First-principles data

At the LDA (VWN) level, 1T-TiS2 (space group P-3m1) shows a density of states within about 0.4 eV of the Fermi level of 0.265 states/eV per atom.
At the r2SCAN level, Cu2CdSnSe3S (space group Cm) shows a formation energy of -0.5 eV/atom.
At the PBE0 level, MgHgZn2Te4 (space group P3m1) (-3% biaxial strain in the (0001) plane) shows a calculated smallest direct gap of 1.919 eV, an energy relative to the unstrained cell of 15.45 meV/atom and a mean in-plane stress, positive in tension of -2.693 GPa.
At the PBEsol level, TaV5W2 (space group I4/mmm) shows a lowest optical phonon at the zone centre (negative if imaginary) of 132.2 cm⁻¹, a resistivity from phonons at 300 K (in the basal plane) of 15.00 μΩ cm, a resistivity from phonons at 300 K (along c) of 14.51 μΩ cm, an electron-phonon coupling constant λ of 0.776 and an electrons' mean free path at 300 K of 3.485 nm.